We ran rev-vdW-DF2 on the band of the C-C stretch of CH bonded to two C and Ru (mixed with the bend of CH bonded to two C and Ru; 2 modes per cell) at the reacting site after the step N-H* + Ru(EtCp)(dmpd) → N-Ru(EtCp)* + Hdmpd (dmpd = 2,4-dimethylpentadienyl) on β-phase Si$_{3}$N$_{4}$ (0001) surface with areal densities of 6.0 NH$_{2}$/nm² and 6.0 NH/nm² (1.5 nm² surface cell) (remark: not checked against measurements; the product may have lower forms) and found that its infrared intensity per cell for polarization perpendicular to the surface is 0.3 km/mol.
We ran DFT (PBEsol) on the band of the Hf-O stretch of OH bonded to Hf (mixed with the bend of OH bonded to Hf; the 3rd highest in wavenumber of 3 such; 2 modes per cell) at the reacting site before the step Hf-O-H* + ZnEt2 → Hf-O-ZnEt* + C2H6 (earlier: HfCl4 binds at O-H and loses Cl as HCl, then H2O replaces the grafted group's Cl with OH, releasing HCl (three times)) on OH-terminated α-cristobalite SiO$_{2}$(101) with 4.9 single Si-OH groups per nm² (1.6 nm² surface cell) (remark: not checked against measurements) and found that its infrared intensity per cell for polarization perpendicular to the surface is 2.2 km/mol.
We ran rev-vdW-DF2 on the band of the Si-Si stretch of SiH2 bonded to Cl and Si (mixed with the motion of the slab's own bonds; one mode per cell) at the reacting site after the step SiH3Cl(g) → SiH2Cl* + H* (at the two atoms of one dimer (bare Si and bare Si)) on clean, 2×1-reconstructed (001) face of silicon (2.4 nm² surface cell) (remark: not checked against measurements; the product may have lower forms) and found that its infrared intensity per cell for polarization perpendicular to the surface is 0.3 km/mol.
We ran rev-vdW-DF2 on the band of the antisymmetric Ru-O stretch of O bonded to Hf and three Ru (2 modes per cell) at the reacting site after the step Hf(NMe2)4 → Hf(NMe2)3* + NMe2* on O/Ru(0001) at θ = 1/4 ML, hcp hollow sites, (2×2) (1.0 nm² surface cell) (remark: not checked against measurements; the product may have lower forms) and found that its infrared intensity per cell for polarization perpendicular to the surface is 0.8 km/mol.